First-principles data

intermetallic Nb5Mo (P4/mmm), (110) slab, d_slab = 4.6 Å | r2SCAN | surface formation energy 2.4 J/m²
Rb2TiF5 (rubidium titanium fluoride) (P4/mmm), Cl substitutional on F (Cl_F) (2-fold site), 1 of 20 replaced | r2SCAN | mean density of states in a window of roughly ±0.4 eV centred on EF 0.262 states/eV per atom | near-EF spin polarization 100 % | net spin magnetisation per cell 4 μ_B | maximum local spin moment 0.783 μ_B
Ir3Si (I4/mcm), Pd substituting for Ir (13-fold site), 1 in 24 | r2SCAN+SOC (remark: doubtful: it includes the strain energy of another functional's geometry) | substitution energy 0.4 eV
PrB4 (praseodymium boride) (P4/mbm) | rMS-RPBEl | mean density of states in a window of roughly ±0.4 eV centred on EF 0.673 states/eV per atom | near-EF spin polarization 76.61 % | maximum local spin moment 1.828 μ_B
AuGeP2 (I-42d), (110) surface, 9.8 Å film | optB88-vdW | work function 5.3 eV
Sr2Sc2CuAgTe6 (Amm2) | HSE06 | computed electronic band gap 1.1 eV
NbW3Mo6 (P21/m) | r2SCAN | unit-cell parameter a 7.768 angstrom | b lattice parameter 4.477 angstrom | cell length c 9.513 angstrom | D_calc 12.72 g/cm3 | average distance from each atom to its closest neighbor 2.713 angstrom | lattice angle β of the conventional cell 105.7 °
Sc5GaN6 (scandium gallium nitride) (C2/m), neutral Sc monovacancy (V_Sc) (site 1 of 3), supercell size: 36 atoms | r2SCAN | mean outward relaxation of the nearest neighbours around the defect 0.114 angstrom | maximum host-atom displacement Δr_max 0.141 angstrom
intermetallic Mn2ZnGa (P4/mmm), neutral Ga monovacancy (V_Ga), supercell size: 32 atoms | r2SCAN | mean density of states in a window of roughly ±0.4 eV centred on EF 0.604 states/eV per atom | near-EF spin polarization -41.03 % | net spin magnetisation per cell 53.03 μ_B | maximum local spin moment 3.579 μ_B
intermetallic Ag2AuIn (Imm2) | PBEsol (remark: doubtful) | mean density of states in a window of roughly ±0.4 eV centred on EF 0.294 states/eV per atom
intermetallic Sc6Cu4AlIn (I4/mmm) | BLYP (remark: doubtful: it includes the strain energy of another functional's geometry) | ΔE_mix vs. P4/mmm Sc3Cu2Al and P4/mmm Sc3Cu2In 7.021 meV per atom
Zr3N2 (zirconium nitride) (Immm), neutral Zr monovacancy (V_Zr) (site 1 of 2), supercell size: 35 atoms | LDA | mean density of states in a window of roughly ±0.4 eV centred on EF 0.474 states/eV per atom
SrAg2BiF8 (strontium silver bismuth fluoride) (P-1), neutral interstitial Ag (Ag_i), supercell size: 36 atoms | r2SCAN+SOC (remark: doubtful: the average over energy may be far from the value at the Fermi level itself, and can even change the other way) | mean density of states in a window of roughly ±0.4 eV centred on EF 0.527 states/eV per atom
Al8P7As (Pm), Cd substituting for Al (site 7 of 8), 1 in 32 | r2SCAN | computed largest gap near EF 1.734 eV | computed HOMO-LUMO gap 0.000 eV
Ba2Zn3In2 (C2/m), Ga substituting for Zn (4-fold site), 1 in 12 | optB88-vdW | mean density of states in a window of roughly ±0.4 eV centred on EF 0.653 states/eV per atom
intermetallic MnAu5Cu (P4/mmm), neutral C interstitial (C_i), 28-atom simulation cell, with respect to the elemental phases | MACE-MPA-0 (machine-learned potential) | formation enthalpy 3.2 eV